Simulation summary

With HSE06 on r2SCAN geometries, we obtain for an O atom (bonded to 3 Ga and 1 Zn; to 2 Ga and 1 Zn without the defect; 2.73 Å from the defect) at an O vacancy holding two H (charge 0; as two H on metals; the missing O was bonded to 2 In and 2 Zn; nearest metals In at 1.9 Å, In at 2.2 Å, Zn at 2.3 Å, Zn at 2.3 Å and Ga at 3.4 Å) in underdense amorphous InGaZnO4 of density 5.24 g/cm³ (remark: such values missed their lab check; a learned potential made the glass) a ¹⁷O C_Q of 3.39 MHz. With optB88-vdW//r2SCAN+rVV10, we obtain for the reaction GeCl4 → GeCl3* + Cl* (opening one of the surface's Si-O bonds) on dried non-crystalline SiO2 featuring exposed, strained Si sites and free OH groups at an areal density of 1.4 nm⁻² (surface cell area 1.45 nm²) (remark: r2SCAN+rVV10 missed its lab check on barriers; one patch of a glass that a learned potential made; the slab has a lower form) an activation energy from the adsorbed state of 0.59 eV and a transition-state level, with the zero of energy at the separated reactants of -0.15 eV.